Calculated properties

- 4H-SiC in P63mc, interstitial Cu, 4H polytype, charge +1: r2SCAN (remark: such values missed their lab check) initial-state EB(defective) − EB(pristine) for C 1s, averaged over 4 atoms 2.0 Å from the defect center 1.06 eV, initial-state EB(defective) − EB(pristine) for C 1s, averaged over 5 atoms 3.6 Å from the defect center 0.41 eV